* CaNiPdSi2 (I-4m2): DFT (PBEsol) enthalpy of formation -0.74 eV/atom
* rhombohedral AuIn2Cu2Sb (R-3m, rhombohedral): optB88-vdW (remark: doubtful: it includes the strain energy of another functional's geometry) enthalpy of formation 0.02 eV/atom
* monoclinic K2SnPbF6 (Pm, monoclinic): r2SCAN meta-GGA enthalpy of formation -2.68 eV/atom
* tetragonal Al3P2Sb (I-4m2, tetragonal): WC enthalpy of formation -0.40 eV/atom
* CsYRuH6 (F-43m): HSE06 hybrid DFT enthalpy of formation -0.28 eV/atom
* tetragonal MgGa2Se4 (P-42m, tetragonal): PET-OMat-S (machine-learned potential) enthalpy of formation -0.77 eV/atom
* MgZrIrAl (F-43m): r2SCAN meta-GGA enthalpy of formation -0.75 eV/atom
* cubic VWTiRu (F-43m, cubic): RPA@r2SCAN enthalpy of formation -0.10 eV/atom
* tetragonal Ta5Ni2 (I4/mmm, tetragonal): r2SCAN+rVV10 enthalpy of formation -0.11 eV/atom
* trigonal Sn3S4Te2 (P-3m1, trigonal): HSE06 hybrid DFT (remark: doubtful: it includes the strain energy of another functional's geometry) enthalpy of formation -0.19 eV/atom
* monoclinic CsNaIn2Br4 (P2/m, monoclinic): BLYP (remark: doubtful: it includes the strain energy of another functional's geometry) enthalpy of formation -1.29 eV/atom
* monoclinic Mg4PtAu3Ga2 (C2, monoclinic): DFT (PBEsol) enthalpy of formation -0.52 eV/atom